[ωB97X-D3(BJ)] gaseous WF5(OtBu)⁻, doublet, anion of: (tert-butoxo)pentafluorotungsten: minimum W–F distance between central atom and ligand = 1.882 Å, maximum centre-to-ligand W–F distance = 1.952 Å, W–O interatomic distance = 1.855 Å, min ∠F-W-F = 87 degrees, largest fluorine–tungsten–fluorine bond angle = 178 degrees, smallest ∠(F–W–O) = 88 degrees
[ωB97X-D3(BJ)] gaseous WF5(NEtMe), name: (ethylmethylamido)pentafluorotungsten: minimum W–F distance between central atom and ligand = 1.859 Å, maximum centre-to-ligand W–F distance = 1.880 Å, W–N interatomic distance = 1.908 Å, min ∠F-W-F = 88 degrees, largest fluorine–tungsten–fluorine bond angle = 178 degrees, smallest ∠(F–W–N) = 91 degrees
[ωB97X-D3(BJ)] gaseous WF5(NHMe)⁺, doublet, cation of: pentafluoro(methylamido)tungsten (remark: the ion is at best metastable): minimum W–F distance between central atom and ligand = 1.797 Å, maximum centre-to-ligand W–F distance = 1.816 Å, W–N interatomic distance = 2.180 Å, min ∠F-W-F = 89 degrees, largest fluorine–tungsten–fluorine bond angle = 165 degrees, smallest ∠(F–W–N) = 82 degrees
[PBE0-D3(BJ)] gaseous WF5(NHtBu): shortest centre–ligand W–F bond length = 1.836 Å, longest tungsten-fluorine distance from centre to ligand = 1.871 Å, W-L bond length (L bound through N) = 1.923 Å, intrinsic atomic orbital charge on the central W = 2.33 e, QTAIM charge on the central W = 3.40 e
[ωB97X-D3(BJ)] gaseous WF5(NHtBu)⁺, doublet, cation of: (tert-butylamido)pentafluorotungsten (remark: the ion is at best metastable): minimum W–F distance between central atom and ligand = 1.802 Å, maximum centre-to-ligand W–F distance = 1.816 Å, W–N interatomic distance = 2.156 Å, min ∠F-W-F = 89 degrees, largest fluorine–tungsten–fluorine bond angle = 169 degrees, smallest ∠(F–W–N) = 82 degrees
[ωB97X-D3(BJ)] gaseous WF6(NHMe2), name: (dimethylamine)hexafluorotungsten: minimum W–F distance between central atom and ligand = 1.865 Å, maximum centre-to-ligand W–F distance = 1.879 Å, W–N interatomic distance = 2.316 Å, min ∠F-W-F = 77 degrees, largest fluorine–tungsten–fluorine bond angle = 149 degrees, smallest ∠(F–W–N) = 72 degrees
[ωB97X-D3(BJ)] gaseous WF5(SH), name: pentafluoro(sulfanyl)tungsten: minimum W–F distance between central atom and ligand = 1.832 Å, maximum centre-to-ligand W–F distance = 1.864 Å, W–S interatomic distance = 2.341 Å, min ∠F-W-F = 84 degrees, largest fluorine–tungsten–fluorine bond angle = 170 degrees, smallest ∠(F–W–S) = 82 degrees
[ωB97X-D3(BJ)] gaseous WF5(NHtBu)⁻, doublet, anion of: (tert-butylamido)pentafluorotungsten: minimum W–F distance between central atom and ligand = 1.888 Å, maximum centre-to-ligand W–F distance = 1.964 Å, W–N interatomic distance = 1.956 Å, min ∠F-W-F = 86 degrees, largest fluorine–tungsten–fluorine bond angle = 179 degrees, smallest ∠(F–W–N) = 86 degrees
[ωB97X-D3(BJ)] gaseous WF6⁻, doublet, anion of: tungsten hexafluoride: minimum W–F distance between central atom and ligand = 1.898 Å, maximum centre-to-ligand W–F distance = 1.918 Å, min ∠F-W-F = 87 degrees, largest fluorine–tungsten–fluorine bond angle = 180 degrees
[PBE0-D3(BJ)] gaseous WF5(OiPr): shortest centre–ligand W–F bond length = 1.844 Å, longest tungsten-fluorine distance from centre to ligand = 1.857 Å, W-L bond length (L bound through O) = 1.802 Å, intrinsic atomic orbital charge on the central W = 2.38 e, QTAIM charge on the central W = 3.49 e
[PBE0-D3(BJ)] gaseous WF6(NH2Me): shortest centre–ligand W–F bond length = 1.850 Å, longest tungsten-fluorine distance from centre to ligand = 1.870 Å, W-L bond length (L bound through N) = 2.284 Å, intrinsic atomic orbital charge on the central W = 2.43 e, QTAIM charge on the central W = 3.48 e